Calculated properties

compound; symmetry; system; theory; remark; result
freestanding (010)-oriented ZrO₂ thin film 6 cation layers thick, cut from the ferroelectric orthorhombic Pca2_1 phase; -; polar axis along c, 2×1 supercell, clean surfaces, 2 Y substituting for Zr in the second cation layer, 1 O vacancy, both per 54 Å² supercell; r²SCAN on r²SCAN+rVV10 geometries; "not checked against measurements; the doped film is only metastable"; "solution energy with chemical potentials set by bixbyite-type Y₂O₃ and m-ZrO₂ -0.009 eV per Y; vacuum-level step change ΔΔE_vac (doped minus undoped, dopant side minus opposite side) 0.31 eV"
Si; -; pair made of substitutional Ge and substitutional Zn, net magnetization 1 μB (q = -1), 0 μB (q = -2); HISS + one-dimensional multiphonon theory with HSE06 coupling; "from an extrapolated curve; other routes probably dominate; such values missed their lab check badly, and real capture can be far faster"; σ_p (direct multiphonon, 300 K, q = -2) 1e-20 cm²
gaseous FeCpCl; -; name: chloro(cyclopentadienyl)iron; binary-encounter-Bethe (BEB) theory on Hartree-Fock orbitals with an ωB97M-V threshold; not checked against measurements; σ_ion (total, electron impact, 10 eV) 0.226 Å²
Re; P6₃/mmc, No. 194; (0001)-oriented surface, slab t = 17.8 Å, (1×1) relaxed, layer spacing at cut d = 2.23 Å, Re site 2.09 Å below top atom; DFT (r2SCAN); "in r2SCAN the structure is unstable, or nearly so, even before it's strained; may depend on the slab's thickness"; "z − z_bulk (z along the outward surface normal) 0.03 Å; magnitude of the lateral shift from the unrelaxed bulk position 0.00 Å; Bader charge 0.07 e; d_min(Re-Re) 2.624 Å"
monoclinic HfO2; P21/c; Lu on Hf's site next to Sc on Hf's site, charge -1, spin 1/2, about C1 symmetry; DD-PBE0 on HSE06 geometries; this charge is never the stable one; "spin population summed over all Hf atoms -0.01 electrons; spin population summed over all Lu atoms 0.00 electrons; spin population summed over all O atoms 1.03 electrons; spin population summed over all Sc atoms -0.01 electrons"
reaction 10/3 Al(CH3CH(CH2)CH3)3(g) + RuCl4(g) → RuAl2(s) + 4/3 AlCl3(g) + 10 CH3C(CH2)CH3(g) + 5 H2(g); -; -; CCSD(T) with measured sublimation enthalpies and rev-vdW-DF2's formation energy of the solid; -; enthalpy of reaction at 298 K -2.87 eV
H₃PO₄ cleavage of the Si-O bond of Si(CH₂CH₂CF₃)(CH₃)₂-OSiH₃, a cluster model of a silylated oxide or low-k film, in water; -; 3 extra explicit H2O, [etchant] = 1 M, direct route, no adduct; ωB97M-V/SMD//B3LYP-D4; this method missed its lab check; "gas-phase electronic contribution to ΔG‡ at 25 °C -25.4 kJ/mol; implicit solvation contribution to the free energy barrier at 25 °C 65.5 kJ/mol; zero-point vibrational energy (ZPVE) contribution to the Gibbs energy of activation at 25 °C 2.2 kJ/mol; thermal enthalpy contribution to ΔG‡ at 25 °C -1.8 kJ/mol; −TΔS‡ at 25 °C 63.7 kJ/mol"
Zr3Al; Pm-3m; interstitial N next to a vacancy of Al; LAK + defect scattering theory; "not checked against measurements; probably only metastable against splitting into two defects"; residual resistivity per atomic percent in the dilute limit 22.9 μΩ cm per at.%
heavily doped GaP (F-43m) with 3.12% substitution of P by Te ([Te] = 7.7×10²⁰ cm⁻³); -; regularly spaced neutral dopants, constrained to the pristine r2SCAN cell, no SO coupling; LAK on r²SCAN geometries; not checked against measurements; number of free electrons per dopant atom 1
m-ZrO₂; -; pair made of a Ge dopant on a Zr site and a Sc dopant on a Zr site, charge -1, atom: Ge with 6 O at 1.86 to 2.23 Å, part of the defect; PBEsol ΔSCF on r²SCAN geometries; such values missed their lab check; Ge 2p BE shift referenced to the germanium-on-zirconium defect with charge 0 -0.15 eV
Pd2 Si1; P6̄2m, No. 189; diffusion of interstitial C, along [001], the fastest diffusion direction, p(CH₄) = p(H₂) = 1 bar, assuming a dilute solution and no compound formation; r²SCAN+rVV10 + harmonic transition-state theory on rescaled r²SCAN geometries and vibrations; "not checked against measurements; one saddle of the network is mostly a move of host atoms, with an assumed prefactor; one hop wasn't confirmed by a DFT saddle, so a barrier may be higher"; "log10 permeability in atoms/(m·s) at 100 °C -36.6; log10 permeability in atoms/(m·s) at 400 °C -8.1; log10 permeability in atoms/(m·s) at 800 °C 5.4"
β-Ga₂O₃; C2/m, No. 12; pair made of a Sn dopant on a Ga site and a Zn dopant on a Ga site, charge +1, spin 1/2, on the Ga site with 4 O at a mean 1.84 Å and the Ga site with 6 O at a mean 2.00 Å, about Cs symmetry, nucleus: O with 3 Ga at 1.84 to 1.92 Å, 2.78 Å from the atom with the most spin, mean of 2 alike; DD-PBE0 on HSE06 geometries; -; "isotropic ¹⁷O HFCC -2.71 MHz; anisotropic part b of the ¹⁷O hyperfine interaction (A∥ = a_iso + 2b) -3.86 MHz; ¹⁷O quadrupole coupling constant 6.84 MHz; spin-up minus spin-down electron count in the atom's Voronoi cell 0.019 electrons"
O-vacancy defect near the Hf₀.₅Zr₀.₅O₂(100) (orthorhombic)/Al₂O₃ (amorphous) interface; -; 2.3 Å into the amorphous Al2O3 from interface 1, total charge +1, reaction: H in the O vacancy → the vacancy + H on a nearby anion; HSE06 + transition-state theory with a kT/h prefactor; "one path at one site in one model; not checked against measurements"; "base-10 logarithm of the zero-point-corrected forward rate in s⁻¹ at 125 °C -29.2; base-10 logarithm of the zero-point-corrected forward rate in s⁻¹ at 400 °C -11.8"
(N₂)_i in amorphous In–Ga–Zn–O (In:Ga:Zn = 1:4:1); -; -; HISS; "a learned potential made the glass; not checked against measurements; a lower hop is often missed; one hop doesn't show how mobile it is; the sites that gave a value needn't be typical"; standard deviation of the lowest single-hop N₂ migration barrier over void-adjacent sites in charge state 0 0.86 eV
Ga1 In1 O4 Zn1; -; O PKA, layered, Ga/Zn-ordered, axes b < a < c, PKA bonded to 1 Ga and 3 In, 182-atom supercell, 0 K, recoil ~3° off [1̄00], 28° from the closest bond direction, impact parameter 1.1 Å to the In atom 2.0 Å ahead, single trajectory, recoil energy 22.6 eV; RPBE on r²SCAN geometries; "not checked against measurements; may be off, as a trajectory didn't conserve energy well; may depend on the k-points and the cell's size"; max. PE over trajectory frames (perfect lattice taken as zero) 15.49 eV
clean GaN(10-10); -; "reaction SiH2Cl2(g) → SiH2Cl* + Cl* (dissociative adsorption; SiH2Cl goes to the Ga atom and Cl to the N atom) at two top atoms that face each other across a trough (bare Ga and bare N), 1.32 nm² cell"; rev-vdW-DF2//r²SCAN+rVV10; not checked against measurements; "ΔE_ads before reaction (negative if bound) -0.60 eV; product energy referenced to the separated reactants 1.09 eV"
bare TiN(100); -; ordered monolayer of the thiol C7H8S (R-SH → RS* + ½ H2, R = benzyl); optB88-vdW on rev-vdW-DF2 geometries; this kind of calculation missed its lab check; grafting density σ with minimum energy per molecule (σ = 3.2, 3.74 or 4.48) 3.74 molecules/nm²
Pd_Ta substitutional defect in amorphous Ru₃₇Ta₃₇N₂₆; -; unweighted average over sites; DFT (r2SCAN); a learned potential made the glass; "Bader partial charge of palladium -0.23 e; V_Bader(Pd) 17.0 Å^3; local moment on the Pd atom 0 μB; minimum interatomic distance to Pd 2.26 Å"
Si at the Σ3 (112)[11̄0] CTB in BCC W; -; substitutional at W site, 2.71 solute atoms/nm²; LAK + Landauer transport; "the same calculation in r2SCAN missed its lab check on pure metals' clean boundaries; may not be converged"; "Δγ_GB (specific resistance change from the clean GB) 0.63 fΩ m²; resistance-area product 1.74 fΩ m²; mean electron reflectance 56.0 %; ballistic Landauer conductance per unit area 0.3220 ×10¹⁵ S/m²"
intermediate in the aqueous cleavage of the Si-O bond of Si(CH2CH2CF3)(OH)2-OSiH3 (a cluster model of a low-k film or a silane's monolayer) by water; -; "3 further explicit waters, in pure water, associative path; at this point: adduct"; B3LYP-D4/C-PCM; -; Si–O(leaving group) distance 1.766 Å
amorphous In-Zn oxide (In:Zn = 1:5); -; O atom (bonded to 2 In and 2 Zn at 2.01 to 2.21 Å), defect-free, quenched sample 4; r²SCAN with semicore states; "such values missed their lab check; a learned potential made the glass"; ¹⁷O quadrupole coupling C_Q (eQV_zz/h) 2.47 MHz
otherwise H-covered AlN(0001); -; reaction OH* + H* → H2O(g) (recombinative desorption) at two neighbouring top atoms (Al-OH and Al-H), H on three top atoms in four, 1.00 nm² cell; rev-vdW-DF2//r²SCAN+rVV10; "r2SCAN+rVV10 missed its lab check on barriers; a higher saddle may lie on the way"; "activation barrier 2.09 eV; E_a,rev (from adsorbed products) 0.03 eV; E_a,overall incl. desorption (largest energy increase from any state to a later one) 3.72 eV"
elementary step PF₂O* + * → PFO* + F* on Co(0001); -; -; r²SCAN+rVV10//rev-vdW-DF2; the same calculation in rev-vdW-DF2 missed its lab check; transition-state energy relative to the adsorbed reactant 1.13 eV
amorphous In-Ga-Zn-O (In:Ga:Zn = 3:2:1); -; O atom (neighbours In at 2.06 Å (which has 5 O), In at 2.07 Å (5 O), In at 2.15 Å (6 O)), quenched sample no. 8, free of defects, convolved with a 1 eV broadening function, energies calibrated on the observed peak of ZnO; r²SCAN with half a core hole; "such values missed their lab check; a learned potential made the glass"; "photon energy at which the O K-edge absorption cross section first reaches 0.25 Mb 531.06 eV; centre of gravity of the oxygen K-edge X-ray absorption spectrum over 528–548 eV 538.34 eV; location of the 1st of 3 maxima in the O K-edge absorption cross-section 533.0 eV; energy of the 2nd of 3 maxima in the oxygen K-edge X-ray absorption spectrum 535.1 eV; energy of the 3rd of 3 absorption maxima at the oxygen K edge 540.4 eV"